Calculated properties

Cu3 Mg1 S2 Te2 [C2]
functional: SevenNet-0 (machine-learned potential)
compression modulus: 53 GPa